First-principles data

| Crystal | System | Functional | Remark | ΔE per adsorbed NH3 with respect to the clean film (negative when adsorption is favored) [eV] |
|---|---|---|---|---|
| T-phase (P42/nmc) ZrO2 (110) film with 6 layers of metal ions and vacuum on both sides | indices for (a, b, c) = (3.6, 3.6, 5.2) Å, 1 NH3(ads) per 26 Å² on each side | one-shot HSE06 on r²SCAN+rVV10 orbitals and geometries | not checked against measurements; the bare film is only metastable; it may have no barrier to the lower form; only metastable | -0.916 |